Simulation summary

Q: What does DFT-r2SCAN give for the vacancy-F pair (V(Al)–F(O)) in θ-Al2O3 in C2/m, monoclinic (most stable geometry for each charge state) (remark: the supercell may bias an open shell's anisotropy; not checked against measurements)?
A: The slope of the formation energy with tensile biaxial strain in the (001) plane (charge 0) is 129 meV/% and the slope of the formation energy with tensile strain under uniaxial stress along [100] (charge 0) is -23 meV/%.

Task: estimate the DD-RSH-CAM result for W in an interstitial position in gallium nitride (GaN) (remark: a lower state may be missing; a further charge may be stable; this method missed its lab check).
Answer: highest stable charge 5 e and lowest stable charge 0.00 e

Task: estimate the r2SCAN+rVV10 result for t-phase Hf0.5Zr0.5O2 (P42/nmc) with 12.5% Ga (cation-site basis) and 3.12% compensating O vacancies (O-site basis) (epitaxially strained to the (001) plane of the polar phase at +2% biaxial strain, in its own lowest-energy orientation, single Hf14Zr14Ga4O62 SQS) (remark: the tetragonal cell is distorted, and is tetragonal only on average).
Answer: volume per cation site 34.31 Å³ and mean in-plane stress (positive if tensile) 6.3 GPa

Q: What does r2SCAN+rVV10 give for a B atom occupying an In lattice site in ordered In0.75Al0.25As in P-43m, cubic (chemically ordered alloy)?
A: The Bader charge of the B atom (defect charge 0) is 0.25 e.